* amorphous Al2O3 sandwiched between two Mo(110) electrodes, Al atom (bonded to 4 O at 1.83 to 2.01 Å and 2 Mo at 2.80 to 3.14 Å; 2.4 Å into the amorphous Al2O3 from the electrode's outer plane) in a stack: LAK ΔSCF on r2SCAN geometries (remark: atoms' shifts narrowly missed their lab check; one small model of the interface; the stack has a lower, rebuilt form; the oxide's binding energies are probably too high) core-level Al 2p binding energy (from the Fermi level, calibrated to one measured line) 74.16 eV